Computed values

When Ga<sub>2</sub>AlBP<sub>3</sub>Sb (space group P3m1) (-0.75% (0001) biaxial strain) is calculated with DFT-PBEsol, the cell volume per atom is 19.5 Å³ per atom. We ran MACE-MPA-0 (machine-learned potential) on Ni<sub>2</sub>CuAl (space group P2/m) and found that its G<sub>VRH</sub> is 50.75 GPa, its Young's modulus E in the Hill approximation is 137.2 GPa, its Poisson's ratio (Hill) is 0.352, its polycrystalline P-wave velocity is 5.493 km s⁻¹, its transverse sound velocity v<sub>t</sub> of the polycrystalline aggregate is 2.623 km s⁻¹ and its θ<sub>D</sub> from elastic constants is 386.9 K. When Mg<sub>2</sub>TeO<sub>5</sub> (space group Cmcm) is calculated with DFT-r2SCAN, the formation energy from the elements is -2.15 eV atom⁻¹. When Pd<sub>5</sub>Bi (space group Cmme) (+1.5% uniaxial deformation along [100]) is calculated with DFT-PBEsol, the cell volume per atom is 16.0 Å³ per atom. We ran vdW-DF3-opt1 on ZrHfSe<sub>2</sub>Te<sub>2</sub> (space group P2/m) (uniaxial strain ∥ [100]: +3%, transverse dimensions constant) and found that its strain energy per atom is 2.519 meV/atom and its uniaxial stress (+ tensile, − compressive) is 0.935 GPa. When WNb<sub>3</sub>C<sub>2</sub>N<sub>2</sub> (space group P3m1) is calculated with DFT-PBEsol, the formation energy from the elements is -0.74 eV atom⁻¹. We ran r2SCAN+D3(BJ) on C<sub>10</sub>H<sub>8</sub>Br<sub>2</sub>Cl<sub>2</sub>N<sub>2</sub>Pt (space group P-1) (external pressure of 1 GPa) and found that its frequency of the lowest Γ-point optical mode (negative values denote imaginary frequencies) is 43.69 cm-1. We ran DFT-PBEsol on AgAlSiSe<sub>4</sub> (space group I-4) and found that its K<sub>0</sub> is 38 GPa. We ran DFT-PBEsol on wurtzite-stannite Cu<sub>2</sub>HgSiS<sub>4</sub> (remark: doubtful) and found that its directionally averaged hole effective mass (harmonic mean) is 0.444 m_0. When BaCu<sub>3</sub>O<sub>4</sub> (space group Cmmm) (-0.75% uniaxial deformation along [100]) is calculated with DFT-r2SCAN (remark: doubtful: the cells may be in different spin or electronic states, so their differences needn't come from the stated change), the mean lateral strain ε<sub>lat</sub> is 0.399 %. When CdZnS<sub>2</sub> (space group Amm2) is calculated with OFR2 (remark: doubtful: the gap is so narrow that the bands may be crossed or inverted), the calculated E<sub>g</sub> (direct) is 0.893 eV. We ran DFT-r2SCAN on CdZn<sub>3</sub>O<sub>4</sub> (space group R-3m) (-1% (0001) biaxial strain) and found that its cell volume per atom is 10.5 Å³ per atom. We ran DSH on Na<sub>4</sub>K<sub>2</sub>I<sub>5</sub>Cl (space group C2/m) and found that its calculated E<sub>g</sub> (direct) is 5.881 eV. We ran DFT-PBEsol on TiGeO<sub>4</sub> (space group I-4) (remark: doubtful: two programs disagree under PBEsol) and found that its transverse sound velocity v<sub>t</sub> of the polycrystalline aggregate is 1.953 km s⁻¹. When FeCoGa (space group P6<sub>3</sub>/mmc) is calculated with PBEsol+SOC, the DOS within ~0.2 eV of E<sub>F</sub> is 0.757 states/eV per atom, the largest local spin magnetic moment μ<sub>spin</sub> is 2.393 μ_B and the magnitude of the largest atomic orbital magnetic moment is 0.055 μ_B. When C<sub>11</sub>H<sub>7</sub>N (space group P2<sub>1</sub>) (external pressure of 1.5 GPa) is calculated with HSE06+D3, the a-axis lattice constant is 3.754 Å, the length of lattice vector b is 13.21 Å, the c lattice constant is 7.151 Å, the crystal density is 1.455 g/cm3, the mean nearest-neighbour (NN) spacing is 1.139 Å and the d<sub>min</sub>(N–first shell) is 1.157 Å. We ran DFT-PBEsol on NaTaO<sub>2</sub> (space group P6<sub>3</sub>/mmc) and found that its frequency of the lowest Γ-point optical mode (negative values denote imaginary frequencies) is 58.04 cm-1, its ε<sub>∞</sub> (isotropic average) is 7.383 and its direction-averaged n(0) is 2.717. When Hf<sub>3</sub>Rh (space group Pm-3n) is calculated with PET-OMat-S (machine-learned potential) (remark: without LO-TO splitting), the highest optical phonon frequency at Γ is 207 cm-1. We ran DFT-PBEsol on FePtNi<sub>14</sub> (space group Amm2) (-0.75% (100) biaxial strain) and found that its distance from iron to the furthest atom in its first coordination sphere is 2.507 Å and its strain perpendicular to the (100) plane is 0.493 %. When NbMn<sub>3</sub>Te<sub>4</sub> (space group P-43m) is calculated with PET-OMat-S (machine-learned potential), the formation energy from the elements is -0.17 eV atom⁻¹. We ran DFT-r2SCAN on CSi7 (space group R-3m) and found that its crystal density is 2.347 g/cm3, its mean nearest-neighbour (NN) spacing is 2.209 Å, its a-axis lattice constant is 3.762 Å, its c lattice constant is 72.25 Å and its average nearest-neighbor distance at the 4-coordinate C site is 2.134 Å. When Cr<sub>3</sub>NbHf<sub>2</sub>N<sub>6</sub> (space group P3m1) (external pressure of 2.5 GPa) is calculated with DFT-HSE06, the magnetization M is 0.62 μB per atom. When Ta<sub>2</sub>CuCS<sub>2</sub> (space group P3m1) is calculated with RPA@r2SCAN, the formation energy from the elements is -0.88 eV atom⁻¹. When TiVNiSi3 (space group Amm2) is calculated with BEEF-vdW, the cell volume per atom is 13.0 Å³ per atom.